Compound; System; Method; Electron affinity [eV]
MoO3 (molybdenum oxide); two-dimensional structure, -1.6% biaxial strain in its plane; HSE06; 6.64
Mo3WS8; sheet; PBEsol; 4.16